First-principles data

| Compound | Space group | System | Method | Result |
|---|---|---|---|---|
| Al6Si5 | R-3c, #167 | -0.8% biaxial strain in the (0001) plane | r²SCAN+D3(BJ)-ATM | total energy per atom referenced to zero strain 1.330 meV atom⁻¹; average of the two in-plane principal stresses (tension taken as positive) -1.413 GPa |
| ordered Cs0.5Rb0.5LiTe | P4mm, #99 | - | r2SCAN | hole conductivity effective mass (directional harmonic mean) 0.802 m_0 |